bare a-HfO2 surface, recoil ejection of O from the surface, O knocked outward at 0° to the surface normal, starting 2.20 Å below the highest atom, 4 O-Hf bonds to the substrate, 1.19 nm² supercell at 0 K | r2SCAN molecular dynamics (remark: not checked against measurements; a learned potential made the glass) | estimated residual outward kinetic energy of O after escape, for a recoil energy of 11.48 eV: 0.61 eV | estimated residual outward kinetic energy of O after escape, for a recoil energy of 13.51 eV: 2.80 eV